First-principles data

clean AlN(000-1)-(2×2) surface with Al adatoms, reaction N2H4(g) → NH2* + NH2* (dissociative adsorption; NH2 goes to the Al adatom and NH2 to the N rest atom) at an adatom and the nearest rest atom (bare Al and bare N), cell cross-section 1.00 nm² parallel to the surface by r2SCAN+rVV10 → zero-point correction to the activation barrier (from the adsorbed state) -0.10 eV, zero-point correction to the transition-state energy (relative to the separated reactants) -0.01 eV, zero-point correction to the adsorption energy before reaction 0.09 eV, zero-point correction to the reaction energy (from the separated reactants to the product) -0.01 eV
bare monoclinic WO3(001), reaction H2O → OH* + H* (dissociative adsorption), 1.08 nm² cell by r2SCAN+rVV10 → zero-point correction to the activation barrier (from the adsorbed state) -0.10 eV, zero-point correction to the transition-state energy (relative to the separated reactants) 0.03 eV, zero-point correction to the adsorption energy before reaction 0.13 eV, zero-point correction to the reaction energy (from the separated reactants to the product) 0.11 eV
bare (111)B face of InAs reconstructed with 2×2 periodicity, reaction SiH4(g) → SiH3* + H* (dissociative adsorption) at two atoms of one trimer (bare As and bare As), cell cross-section 1.92 nm² parallel to the surface by r2SCAN+rVV10 → zero-point correction to the activation barrier (from the adsorbed state) -0.07 eV, zero-point correction to the transition-state energy (relative to the separated reactants) -0.04 eV, zero-point correction to the adsorption energy before reaction 0.03 eV
clean rutile-type SnO2(110), etch step *OH + *OH → *O + H2O(g) (H2O forming from OH and a neighbouring OH; once the site has reacted with 2 HBr), computational cell spanning 1.29 nm² in the surface plane by r2SCAN+rVV10 (remark: sensitive to the slab's thickness; the initial surface may have a lower form) → zero-point correction to the activation barrier -0.13 eV, zero-point correction to the reaction energy (to the separated products) -0.13 eV
clean GaAs(001)-c(4×4)β surface, reaction CCl4(g) → CCl3* + Cl* (dissociative adsorption) at the two atoms of one dimer (bare As and bare As), site: central dimer of a block, cell area: 1.28 nm² by r2SCAN+rVV10 (remark: its electronic state is in doubt; the saddle may be that of another motion) → zero-point correction to the activation barrier (from the adsorbed state) -0.02 eV, zero-point correction to the transition-state energy (relative to the separated reactants) -0.01 eV
α-cristobalite SiO2(101) slab with 4.9 single Si–OH groups per square nanometer of surface, reaction Al-O-H* + SiMe3(NMe2) → Al-O-SiMe3* + HNMe2 (next cycle's ligand exchange; following O-H* + AlMe3 → O-AlMe2* + CH4 and then O-AlMe2* + H2O → O-AlMe(OH)* + CH4 and then O-AlMe(OH)* + H2O → O-Al(OH)2* + CH4; the grafted Al is bonded to one O and one OH of the surface), calculated in a cell of 1.63 square nanometers by r2SCAN+rVV10 (remark: the saddle covers only a later part of the step; the starting surface has a lower form) → zero-point correction to the activation barrier (from the adsorbed state) 0.04 eV, zero-point correction to the transition-state energy (relative to the separated reactants) 0.03 eV
clean ZnS(110) in the B3 (zinc-blende) structure, etch step NF3(g) → F (on 1 Zn) + NF2 (on 1 S) (NF3 breaking its N-F bond), simulation cell with a 1.22 nm² cross-section parallel to the surface by r2SCAN+rVV10 → zero-point correction to the activation barrier (from the adsorbed state) -0.04 eV, zero-point correction to the transition-state energy (relative to the separated reactants) -0.01 eV, zero-point correction to the adsorption energy before reaction 0.03 eV, zero-point correction to the reaction energy (from the separated reactants to the product) -0.01 eV
In2O3(111) (bixbyite), fluorinated with 10.1 F atoms per nm², etch step *InF3 + *O + HF(g) + HF(g) → *InF3-F + *O-H + HF(g) (HF splitting its H-F bond over InF3 and O, with a second HF as the proton's relay), at a site with one In that starts bonded to O at 2.09, O at 2.17, O at 2.29, F at 2.11, F at 2.16 and F at 2.24 Å, 1.78 nm² cell by r2SCAN+rVV10 (remark: the saddle covers only a later part of the step; the surface has many forms, and lower ones may exist) → zero-point correction to the activation barrier (from the adsorbed state) 0.02 eV, zero-point correction to the transition-state energy (relative to the separated reactants) 0.14 eV
otherwise H-terminated InN(0001), reaction OH* + H* → H2O(g) (recombinative desorption) at two neighbouring top atoms (In-OH and In-H), θ_H = 0.75 ML, cell area 1.30 nm² by r2SCAN+rVV10 (remark: the surface rearranged as it relaxed) → zero-point correction to the activation barrier -0.07 eV, zero-point correction to the reaction energy (to the separated products) 0.03 eV
a-Si3N4 with 4.3 NH2/nm² and 4.3 NH/nm², etch step (*N)SiF3 + HCl(g) → *NH + SiClF3(g) (HCl breaking the last Si-N back bond; once the site has reacted with 2 HF), surface Si with pre-reaction bonds to F of 1.57, 1.58 and 1.59 Å and to N of 1.68 Å, of which the 1.68 Å one breaks, lateral cell area 1.16 nm² by r2SCAN+rVV10 (remark: a proton is already shared or passed in the adsorbed state; one patch of a glass that a learned potential made; one site of one small amorphous model; the reference surface relaxed to a lower form; the surface is metastable, as it has a lower form) → zero-point correction to the activation barrier (from the adsorbed state) -0.17 eV, zero-point correction to the adsorption energy before reaction 0.15 eV
hydroxylated wz-ZnO(0001) with 5.6 bridging OH per nm², reaction O-H* + Ga(NMe2)3 → O-Ga(NMe2)2* + HNMe2 (first ligand exchange), cell cross-section 1.08 nm² parallel to the surface by r2SCAN+rVV10 (remark: a more strongly bound state lies off this path; the polar slab has an unscreened field) → zero-point correction to the activation barrier (from the adsorbed state) -0.01 eV, zero-point correction to the adsorption energy before reaction 0.04 eV
GaN(0001) with three Cl for every four top Ga atoms, etch step *GaCl + HCl(g) → *GaCl-Cl + H (on 1 N), where Cl is shared with Ga and Ga (HCl splitting its H-Cl bond), 1.05 nm² cell, Ga site starting with 1.94, 1.95 and 1.97 Å bonds to N and one 2.17 Å bond to Cl by r2SCAN+rVV10 (remark: the polar slab has an unscreened field; the saddle covers only a later part of the step) → zero-point correction to the activation barrier (from the adsorbed state) -0.05 eV, zero-point correction to the transition-state energy (relative to the separated reactants) -0.02 eV
(100)-oriented Si0.5Ge0.5 with a 2×1 surface whose dimer atoms each carry one H, etch step (*Ge)(*Si)Ge(OH)2 + H2O(g) → (*Ge)Ge(OH)3 + *SiH (H2O breaking the Ge-Si back bond; once the site has reacted with 1 H2O), reactive Ge, pre-reaction bond lengths O 1.79, O 1.80, Si 2.40, Ge 2.44 Å, 2.40 Å bond broken, 1.22 nm² supercell by r2SCAN+rVV10 (remark: one random arrangement of the alloy) → zero-point correction to the activation barrier (from the adsorbed state) -0.05 eV, zero-point correction to the transition-state energy (relative to the separated reactants) 0.06 eV, zero-point correction to the adsorption energy before reaction 0.11 eV, zero-point correction to the reaction energy (from the separated reactants to the product) 0.00 eV
hydroxylated m-ZrO2(001) slab carrying 7.5 bridging OH groups per square nanometre, reaction O-Zr(NMe2)3* + H2O → O-Zr(NMe2)2(OH)* + HNMe2 (co-reactant's ligand exchange; following O-H* + Zr(NMe2)4 → O-Zr(NMe2)3* + HNMe2; the grafted Zr is bonded to two O and one OH of the surface), calculated in a cell of 1.07 square nanometers by r2SCAN+rVV10 → zero-point correction to the activation barrier (from the adsorbed state) -0.06 eV, zero-point correction to the transition-state energy (relative to the separated reactants) 0.05 eV, zero-point correction to the adsorption energy before reaction 0.10 eV, zero-point correction to the reaction energy (from the separated reactants to the separated products) 0.06 eV
LaF3(0001) facet, ligand transfer F* + Al(CH3)3 → CH3* + AlF(CH3)2, which hands CH3 to a top La atom (originally bonded to 9 F; already with 1 CH3 in place of as many F), simulation cell with a 1.33 nm² cross-section parallel to the surface by r2SCAN+rVV10 → zero-point correction to the activation barrier (from the adsorbed state) -0.02 eV, zero-point correction to the transition-state energy (relative to the separated reactants) 0.06 eV, zero-point correction to the adsorption energy before reaction 0.08 eV
β-ZrF4(-111), ligand transfer F* + SOCl2 → Cl* + SOFCl, which hands Cl to a top Zr atom (originally bonded to 6 F), 1.80 nm² cell by r2SCAN+rVV10 → zero-point correction to the activation barrier (from the adsorbed state) -0.02 eV, zero-point correction to the transition-state energy (relative to the separated reactants) 0.02 eV, zero-point correction to the adsorption energy before reaction 0.03 eV, zero-point correction to the reaction energy (from the separated reactants to the separated products) 0.01 eV
Ge(110), with one F on each top Ge atom, etch step (*Ge)GeF3 + HF(g) → *GeH + GeF4(g) (HF breaking the last Ge-Ge back bond; once the site has reacted with 2 F2), 1.36 nm² cell by r2SCAN+rVV10 → zero-point correction to the activation barrier (from the adsorbed state) -0.12 eV, zero-point correction to the transition-state energy (relative to the separated reactants) -0.06 eV, zero-point correction to the adsorption energy before reaction 0.06 eV
CoCl2(10-14) plus one CoCl2 unit, ligand transfer Cl* + HCOOH → HCOO* + HCl, which hands HCOO to the added Co atom (originally bonded to 4 Cl), simulation cell with a 1.49 nm² cross-section parallel to the surface by r2SCAN+rVV10 (remark: the saddle may be that of another motion) → zero-point correction to the activation barrier (from the adsorbed state) -0.12 eV, zero-point correction to the transition-state energy (relative to the separated reactants) -0.06 eV
H:Si(111) surface, reaction Cl(g) + H* → HCl(g) (abstraction by a radical) at a surface Si atom, calculated in a cell of 1.15 square nanometers by r2SCAN+rVV10 (remark: a state is metallic, and so sensitive to the k-mesh; other bonds change too; the surface has already gained unpaired spins) → zero-point correction to the activation barrier (from the adsorbed state) -0.07 eV
am-Al2O3 with 7.2 F per nm² of surface, ligand transfer F* + GeCl4 → Cl* + GeFCl3, which hands Cl to a top Al atom (originally bonded to 2 O and 2 F), simulation cell with a 1.11 nm² cross-section parallel to the surface by r2SCAN+rVV10 (remark: one patch of a glass that a learned potential made; the surface is metastable, as it has a lower form) → zero-point correction to the activation barrier (from the adsorbed state) 0.00 eV, zero-point correction to the transition-state energy (relative to the separated reactants) 0.01 eV, zero-point correction to the adsorption energy before reaction 0.02 eV, zero-point correction to the reaction energy (from the separated reactants to the separated products) 0.00 eV
H-terminated Si(100)-(2×1) with one H per dimer atom, reaction Si-H* + SiH2(NMe2)2 → Si-SiH2(NMe2)* + HNMe2 (ligand exchange on a hydrogen-ended surface), calculated in a cell of 1.18 square nanometers by r2SCAN+rVV10 → zero-point correction to the activation barrier (from the adsorbed state) 0.12 eV, zero-point correction to the transition-state energy (relative to the separated reactants) 0.13 eV, zero-point correction to the adsorption energy before reaction 0.01 eV, zero-point correction to the reaction energy (from the separated reactants to the separated products) 0.06 eV
amorphous Si2N2O with 1.7 NH2, 3.4 OH and 3.4 NH per nm², etch step (*O)Si(OH)3 + H2O(g) → *OH + Si(OH)4(g) (H2O breaking the last Si-O back bond, with a neighbouring group of the surface as the proton's relay; once the site has reacted with 2 H2O), at the Si that starts bonded to O at 1.62, O at 1.63, O at 1.63 and O at 1.68 Å, whose 1.68 Å bond breaks, 1.18 nm² cell by r2SCAN+rVV10 (remark: one patch of a glass that a learned potential made; one site of one small amorphous model; the saddle covers only a later part of the step; the surface is metastable, as it has a lower form) → zero-point correction to the activation barrier (from the adsorbed state) -0.09 eV, zero-point correction to the transition-state energy (relative to the separated reactants) 0.00 eV
otherwise H-passivated 4H-SiC (11-20) surface, reaction GeH4(g) → GeH3* + H* (dissociative adsorption; GeH3 goes to the C atom and H to the Si atom) at two bonded surface atoms (bare Si and bare C), calculated in a cell of 1.07 square nanometers by r2SCAN+rVV10 → zero-point correction to the activation barrier (from the adsorbed state) 0.01 eV, zero-point correction to the transition-state energy (relative to the separated reactants) 0.04 eV, zero-point correction to the adsorption energy before reaction 0.03 eV, zero-point correction to the reaction energy (from the separated reactants to the product) 0.13 eV
clean In0.5Ga0.5As(110), etch step *GaF + HF(g) → *GaF-F + H (on 1 As) (HF splitting its H-F bond; once the site has reacted with 1 HF), computational cell spanning 1.46 nm² in the surface plane by r2SCAN+rVV10 (remark: the alloy is an ordered stand-in) → zero-point correction to the activation barrier (from the adsorbed state) -0.14 eV, zero-point correction to the transition-state energy (relative to the separated reactants) -0.08 eV, zero-point correction to the adsorption energy before reaction 0.06 eV, zero-point correction to the reaction energy (from the separated reactants to the product) -0.01 eV